DFT results

Ir2Al2Si (P-3m1) by r²SCAN -> DOS(EF) (with SOC) 0.37 per eV per atom, cohesive energy with SOC 5.71 eV atom⁻¹
VTa2Se4S2 (R3m, #160) by r2SCAN+rVV10 -> DOS(EF) (with SOC) 0.38 per eV per atom
In3HgBa (I4mm, #107) by r²SCAN -> DOS(EF) (with SOC) 0.36 per eV per atom
Mo5Hf (Cmmm, #65) by r²SCAN -> DOS(EF) (with SOC) 0.55 per eV per atom
AuPdYLa (Amm2, #38) by r²SCAN -> DOS(EF) (with SOC) 0.64 per eV per atom
Pt3PdAs (Cmcm, #63) by r²SCAN -> DOS(EF) (with SOC) 0.46 per eV per atom
Pt9Mg2Sb (P4/mmm, #123) by r²SCAN -> DOS(EF) (with SOC) 0.64 per eV per atom
Y6Pt2Al (Immm) by r²SCAN -> DOS(EF) (with SOC) 0.70 per eV per atom, cohesive energy with SOC 5.02 eV atom⁻¹